When hexagonal Ta4GeC2S in P-6m2, #187 is calculated with r2SCAN, the plasma frequency is 4.96 eV, the rms Fermi velocity is 5.89 ×10⁵ m/s, the resistivity times mean free path is 12.8 ×10⁻¹⁶ Ω m², the lowest plasma frequency is 4.85 eV, the highest plasma frequency is 5.02 eV and the resistivity times mean free path along best axis is 12.3 ×10⁻¹⁶ Ω m².

We ran r2SCAN+rVV10 on monoclinic CuSnTe2 in P2/m, #10 and found that its plasma frequency is 2.57 eV, its rms Fermi velocity is 5.28 ×10⁵ m/s, its resistivity times mean free path is 42.8 ×10⁻¹⁶ Ω m², its lowest plasma frequency is 2.04 eV, its highest plasma frequency is 3.10 eV and its resistivity times mean free path along best axis is 32.4 ×10⁻¹⁶ Ω m².